r2SCAN gives an isolated sheet of ordered Mo<sub>0.75</sub>W<sub>0.25</sub>Se<sub>1.5</sub>Te<sub>0.5</sub> an average nearest-neighbour interatomic distance of 2.564 angstrom, a thickness excluding van der Waals radii of 3.529 angstrom, an a of 6.754 angstrom, a unit-cell parameter b of 11.69 angstrom, an average distance from W to its 6 nearest neighbors of 2.568 angstrom and an average distance from Mo to its 6 nearest neighbors of 2.587 angstrom.